Computed values

## SrAg2GeTe4 (I222)
r2SCAN+rVV10 results
principal component of the electric field gradient at the silver site: -10.7 ×10²¹ V/m²
silver electric field gradient (EFG) asymmetry parameter: 0.53
principal component of the electric field gradient at the strontium site: -1.56 ×10²¹ V/m²
strontium electric field gradient (EFG) asymmetry parameter: 0.21
Sr quadrupolar coupling constant CQ (absolute value): 11.5 MHz
highest ν_NQR(Sr): 1.91 MHz

## monoclinic KB5O7(OH)2 (P21/c, No. 14)
r2SCAN results
principal component of the electric field gradient at the potassium site: -1.69 ×10²¹ V/m²
potassium electric field gradient (EFG) asymmetry parameter: 1
K quadrupolar coupling constant CQ (absolute value): 2.46 MHz
highest ν_NQR(K): 1.42 MHz